Computed values

When 1T-PtS2 (P-3m1) (+2.25% shear strain between [1-100] and [0001]) is calculated with HSE06+D3, the mean NN distance is 2.370 Å, the minimum first-shell coordination distance d_min of S is 2.370 Å and the longest S–neighbour distance in the first coordination sphere is 2.372 Å.
We ran r²SCAN on InPt2 (P6_3/mmc, hexagonal) (under biaxial strain of +2% in the (0001) plane, other dimensions fixed) and found that its mean NN distance is 2.729 Å, its minimum first-shell coordination distance d_min of Pt is 2.678 Å and its longest Pt–neighbour distance in the first coordination sphere is 3.030 Å.
We ran PBEsol on Co2Np (Fd-3m, cubic) (under biaxial strain of +2.25% in the (001) plane, other dimensions fixed) and found that its mean NN distance is 2.559 Å, its minimum first-shell coordination distance d_min of Np is 2.825 Å and its longest Np–neighbour distance in the first coordination sphere is 2.982 Å.
We ran r²SCAN on FeGe4Nb3Y2 (C222, orthorhombic) (cell parameters taken from Y2TaNb3Ge4) and found that its mean NN distance is 2.699 Å and its average nearest-neighbor distance at the 8-coordinate Fe site is 2.729 Å.
When Be2Zn2STe3 (R3m) (+2.25% shear strain between [11-20] and [0001]) is calculated with HSE06, the mean NN distance is 2.366 Å, the minimum first-shell coordination distance d_min of Be is 2.080 Å and the longest Be–neighbour distance in the first coordination sphere is 2.470 Å.
When Mo2NbS8Sn (Amm2, orthorhombic) (uniaxially strained by -2.4% along [001], zero transverse strain) is calculated with r2SCAN+D3(BJ), the mean NN distance is 2.429 Å, the minimum first-shell coordination distance d_min of Sn is 2.527 Å and the longest Sn–neighbour distance in the first coordination sphere is 2.580 Å.
When CoCu3Ni4 (P4/mmm, tetragonal) (cell parameters taken from CoPt3Ni4) is calculated with r²SCAN, the mean NN distance is 2.557 Å and the average nearest-neighbor distance at the 12-coordinate Cu site is 2.624 Å.
When Ca3LaSe4 (Cmmm, orthorhombic) (uniaxially strained by -2.25% along [010], zero transverse strain) is calculated with r²SCAN, the mean NN distance is 2.916 Å, the minimum first-shell coordination distance d_min of La is 2.968 Å and the longest La–neighbour distance in the first coordination sphere is 3.031 Å.